Computed values

Mn in place of Cu at the Σ = 5 (310) symmetric tilt grain boundary (tilt axis [001]) in θ-CuAl$_2$, X_Cu substitutional at the GB, distance to GB plane 2.0 Å, one X atom per 0.91 nm²
functional: r2SCAN meta-GGA
remark: not checked against measurements
segregation energy from a substitutional site in bulk CuAl2 (negative if bound): 0.06 eV